First-principles data

[SCAN+rVV10] ZrNbC (#164), 4:4 superlattice: formation energy = -0.63 eV per atom
[SG4] Cu4SnGeS2Te4 (#25), 1:1 superlattice: density of states within about 0.4 eV of the Fermi level = 0.294 states/eV per atom
[MACE-MPA-0 (machine-learned potential)] Nb5V5Cr2 (#47), 1:1 superlattice: formation energy = 0.06 eV per atom
[DFT (r2SCAN)] Ag3Au3Sn2 (#25), 1:1 superlattice: density = 12.49 g/cm³, mean distance to the nearest neighbour = 2.872 Å, lattice constant a = 3.234 Å, lattice constant b = 9.359 Å, lattice constant c = 5.059 Å, mean distance from Ag to its 12 nearest neighbours = 3.008 Å
[BEEF-vdW] Hf2Ti2Fe3Ir (P4mm), 2 + 2 superlattice (remark: doubtful: the cells may be in different spin or electronic states, so their differences needn't come from the stated change): net magnetic moment = 0.02 μB per atom
[hybrid DFT (HSE06)] CsKBa2Sb2 (P-6m2), 2 + 2 superlattice: bulk modulus = 22 GPa
[HSE06+D3] Sc2Se3, sheet: theoretical band gap = 2.35 eV
[DFT-PBEsol] RbBaP (#216) (remark: doubtful): hole mass (harmonic mean over directions) = 1.127 m_e